Simulation summary

When Ga2Zn13O16 (space group No. 166) is calculated with DFT (r2SCAN), the average volume per atom is 10.0 Å^3/atom.